{"formula": "tetragonal Mg4Pt3H4 (magnesium platinum hydride)", "sg": "I4/mmm", "xc": "r2SCAN", "enthalpy of formation [eV/atom]": -0.58}
{"formula": "monoclinic NaCaTmS3 (sodium calcium thulium sulfide)", "sg": "C2/m", "xc": "r2SCAN+rVV10", "enthalpy of formation [eV/atom]": -2.27}
{"formula": "AlNbO4", "sg": "I41md", "xc": "HSE06", "enthalpy of formation [eV/atom]": -2.87}
{"formula": "hexagonal Ti3BeB4C", "sg": "P-6m2", "xc": "r2SCAN", "enthalpy of formation [eV/atom]": -0.96}
{"formula": "hexagonal MgNi3Ge2 (magnesium nickel germanide)", "sg": "P6mm", "xc": "PBEsol", "enthalpy of formation [eV/atom]": -0.36}
{"formula": "LaSc2RhTe6", "sg": "Cmc21", "xc": "HSE06", "enthalpy of formation [eV/atom]": -1.28}
{"formula": "rhombohedral Na5Cr3O6 (sodium chromium oxide)", "sg": "R-3m", "xc": "r2SCAN", "enthalpy of formation [eV/atom]": -1.90}
{"formula": "Mg3W3Si4O10S6F2", "sg": "Cm", "xc": "r2SCAN+rVV10", "enthalpy of formation [eV/atom]": -2.47}
{"formula": "triclinic Mn7CoBi4Sb4 (manganese cobalt bismuth antimonide)", "sg": "P-1", "xc": "r2SCAN", "enthalpy of formation [eV/atom]": -0.09}
{"formula": "Tl2CaSe2", "sg": "R-3m", "xc": "r2SCAN+rVV10", "enthalpy of formation [eV/atom]": -1.17}
{"formula": "monoclinic Ca3Mg2Al4Si4As2", "sg": "C2/m", "xc": "r2SCAN", "enthalpy of formation [eV/atom]": -0.57}
{"formula": "tetragonal intermetallic VCrPdAu", "sg": "I-4m2", "xc": "r2SCAN", "enthalpy of formation [eV/atom]": -0.17}